Sc5HfCu4 in P4/mmm
functional: r2SCAN+SOC
electronic density of states near the Fermi level (within about 0.4 eV): 0.837 states/eV per atom

WMo2Se4Te2 in Cm, two-dimensional crystal, 1L nanosheet
functional: r2SCAN
effective mass of electrons: 0.52 m₀

In5NAs4 in I-4, neutral H at an interstitial site (H_i), 30-atom cell, μi = μi(pure element)
functional: PET-OMat-S (machine-learned potential)
E_f: 0.0 eV

Rh2ZnGe in P4/mmm, Ir substitutional on Rh (Ir_Rh), 1 out of 16
functional: r2SCAN-L
remark: doubtful: it includes the strain energy of another functional's geometry
substitutional energy: 0.5 eV

In2Ga4Te5Se in Cm, two-dimensional crystal, 1L nanosheet
functional: r2SCAN+D3(BJ)+SOC
remark: doubtful
CBM depth below vacuum: 3.5 eV

Lu2S2Te in Immm
functional: DD-r2SCANH
theoretical width of the largest electronic gap close to EF: 2.821 eV
theoretical occupied-unoccupied gap: 2.821 eV

(010)-oriented CrRu2 surface in Pnma, 4.0-Å-thick slab
functional: vdW-DF2
E_vac − EF: 4.7 eV

(001)-oriented orthorhombic calcium metagermanate perovskite surface, 5.3-Å-thick slab
functional: LDA
IP: 5.4 eV

Sc2SiS, (11-20)-oriented film, slab thickness ca. 7 Å, Miller indices {110} referred to the underlying cubic lattice
functional: HSEsol+SOC
theoretical electronic band gap: 0.0 eV

MgYRh in Pnma, Zn substitutional on Mg (Zn_Mg), 1 out of 8
functional: HSE06
substitutional energy: -0.2 eV

La3PdGe3 in Imm2
functional: r2SCAN
length of lattice vector a: 4.282 angstrom
unit-cell parameter b: 4.414 angstrom
c-axis lattice parameter: 18.95 angstrom

(0001)-oriented cesium nonachlorodibismuthate surface in P321, 9.4-Å-thick slab
functional: MS0
IP: 6.5 eV